Simulation summary

[r²SCAN] Ti₁₀Ge₃Sb₃ in P6̄2m: D(EF) = 0.70 per eV per atom
[r²SCAN] LaAlIrO₆ in P3̄1c: B0 = 152 GPa
[r2SCAN+rVV10 shifted to the HSE06 gap] AgIn₅Se₈ in C2: calculated blueshift of the absorption onset from the bandgap = 0.17 eV, direct optical absorption onset E_onset at 10 μm⁻¹ = 2.60 eV, direct-transition absorption coefficient α(589 nm) = 2.9 per μm, ideal solar cell efficiency for a 0.5 μm thick absorber with direct absorption only = 26.9 %
[HSE] Rb₃Ce₂TbS₆ in C2/m (remark: 4f levels left out): calculated electronic band gap = 2.93 eV
[r²SCAN] Mg₅Ga₅Al₂ in C2/m: elastic modulus c44 = 24.3 GPa, elastic modulus c55 = 24.8 GPa, elastic modulus c66 = 21.9 GPa, elastic modulus c15 = 2.0 GPa, elastic modulus c25 = 4.5 GPa, elastic modulus c35 = 7.7 GPa
[r²SCAN] Sr₂PtZn₂ in C2/m: avg. Bader vol. (Sr) = 21.7 Å^3, avg. Bader vol. (Pt) = 31.9 Å^3, avg. Bader vol. (Zn) = 27.0 Å^3
[r²SCAN] Ta2Ru5AlB2 in P4/mbm, 99Ru Mössbauer spectrum: site-averaged isomer shift δIS (rel. to Ru metal) = -0.19 mm/s
[r²SCAN] ScNi₂In₂ in P3̄m1: shear modulus G = 54.5 GPa, modulus of elasticity = 140 GPa, lateral contraction ratio ν = 0.28, calculated density = 7.42 g/cc, bulk modulus −V(∂P/∂V) = 107 GPa, A^U = 0.30
[GW (G₀W₀@r2SCAN)] BaAg₂SnS₄ in I222: quasiparticle weight at the valence band maximum = 0.77, quasiparticle renormalization factor Z at the CBM = 0.80
[r²SCAN] DyCuSb₂ in P4/nmm: principal EFG component Vzz at the Cu site = 0.09 ×10²¹ V/m², Cu quadrupolar asymmetry parameter ηQ = 0.00, Cu quadrupolar coupling constant CQ (absolute value) = 0.458 MHz, maximum copper nuclear quadrupole resonance (NQR) frequency = 0.229 MHz
[r²SCAN] HfNb2Ir in F-43m: enthalpy of formation = -0.45 eV/atom
[r2SCAN+rVV10] In₂GaAlSe₆ in C2/c: principal EFG component Vzz at the In site = 9.64 ×10²¹ V/m², In quadrupolar asymmetry parameter ηQ = 0.15, In quadrupolar coupling constant CQ (absolute value) = 180 MHz, maximum indium nuclear quadrupole resonance (NQR) frequency = 29.9 MHz, principal EFG component Vzz at the Ga site = -2.03 ×10²¹ V/m², Ga quadrupolar asymmetry parameter ηQ = 0.39